Calculations on Zr2Co2Pb (No. 127) with DFT-r2SCAN yield a shear modulus μ of 67 GPa and a tensile modulus of 171 GPa.
Calculations on L21 Co2TaGa with DFT-r2SCAN yield a shear modulus μ of 107 GPa and a tensile modulus of 276 GPa.
Calculations on La4SiO2 (No. 63) with r2SCAN+rVV10 yield a shear modulus μ of 43 GPa and a tensile modulus of 110 GPa.
With r2SCAN+rVV10, we obtain for Pb2AsTe4 (No. 12) a shear modulus μ of 7 GPa and a tensile modulus of 20 GPa.
With DFT-r2SCAN, we obtain for Mn2Fe3Ga3 (No. 8) a shear modulus μ of 48 GPa and a tensile modulus of 127 GPa.
Calculations on SrSn3S4 (No. 6) with r2SCAN+rVV10 yield a shear modulus μ of 25 GPa and a tensile modulus of 62 GPa.
With DFT-PBEsol, we obtain for Sc2Ni2Sn (No. 127) a shear modulus μ of 45 GPa and a tensile modulus of 119 GPa.
With DFT-r2SCAN, we obtain for Y6AgS4 (No. 63) a shear modulus μ of 44 GPa and a tensile modulus of 112 GPa.
With DFT-r2SCAN, we obtain for Nb2Ga3 (No. 43) a shear modulus μ of 80 GPa and a tensile modulus of 205 GPa.
With DFT-r2SCAN, we obtain for Hf2TiN (No. 194) a shear modulus μ of 89 GPa and a tensile modulus of 224 GPa.
With r2SCAN+rVV10, we obtain for InSb3Te6 (No. 166) a shear modulus μ of 18 GPa and a tensile modulus of 45 GPa.
Calculations on tetragonal WSi2 (I4/mmm) with r2SCAN+rVV10 yield a shear modulus μ of 211 GPa and a tensile modulus of 489 GPa. Measurements on it find a shear modulus of 204 GPa and a Young's modulus of 468 GPa.
With DFT-r2SCAN, we obtain for Hf2Ti3Ge3 (No. 193) a shear modulus μ of 76 GPa and a tensile modulus of 191 GPa.
With DFT-r2SCAN, we obtain for SrPd2Ag3 (No. 191) a shear modulus μ of 37 GPa and a tensile modulus of 97 GPa.
With r2SCAN+rVV10, we obtain for ZnBeSe2 (No. 122) a shear modulus μ of 41 GPa and a tensile modulus of 105 GPa.
Calculations on K4Nb3O10 (I4/mmm) with DFT-r2SCAN yield a shear modulus μ of 59 GPa and a tensile modulus of 152 GPa.
With DFT-PBEsol, we obtain for HfCuGe (No. 139) a shear modulus μ of 87 GPa and a tensile modulus of 220 GPa.
With DFT-r2SCAN, we obtain for Hf4NbN5 (No. 87) a shear modulus μ of 159 GPa and a tensile modulus of 403 GPa.
Calculations on La3Ga (No. 221) with DFT-PBEsol yield a shear modulus μ of 21 GPa and a tensile modulus of 54 GPa.
Calculations on Ag12Zn11In12WSe36 (No. 8) with r2SCAN+rVV10 yield a shear modulus μ of 16 GPa and a tensile modulus of 44 GPa.
Calculations on LiMgPdSb (No. 216) with DFT-PBEsol yield a shear modulus μ of 26 GPa and a tensile modulus of 70 GPa.
Calculations on CdSnGeAsP (No. 1) with r2SCAN+rVV10 yield a shear modulus μ of 31 GPa and a tensile modulus of 81 GPa.
Calculations on Rb12O5F2 (No. 12) with DFT-r2SCAN yield a shear modulus μ of 7 GPa and a tensile modulus of 19 GPa.
With DFT-r2SCAN, we obtain for Sc2Ta3Ge4 (No. 14) a shear modulus μ of 68 GPa and a tensile modulus of 175 GPa.
With r2SCAN+D4, we obtain for Ta2Mo2O11 (No. 166) a shear modulus μ of 27 GPa and a tensile modulus of 70 GPa.
With r2SCAN+rVV10, we obtain for Cd4BeS5 (No. 82) a shear modulus μ of 22 GPa and a tensile modulus of 60 GPa.
Calculations on Hg5Te4Se (No. 160) with r2SCAN+rVV10 yield a shear modulus μ of 13 GPa and a tensile modulus of 35 GPa.
With DFT-r2SCAN, we obtain for HfZrSb (No. 62) a shear modulus μ of 53 GPa and a tensile modulus of 140 GPa.
Calculations on V5Ge3B (No. 193) with DFT-r2SCAN yield a shear modulus μ of 128 GPa and a tensile modulus of 292 GPa.
With r2SCAN+rVV10, we obtain for C4P2F12 (No. 2) a shear modulus μ of 6 GPa and a tensile modulus of 15 GPa.
With DFT-r2SCAN, we obtain for ZrCo4Al (No. 216) (ISPIN = 1) a shear modulus μ of 87.4 GPa and a tensile modulus of 231 GPa.
Calculations on GdCu2 (Imma) with DFT-r2SCAN yield a shear modulus μ of 21 GPa and a tensile modulus of 58 GPa.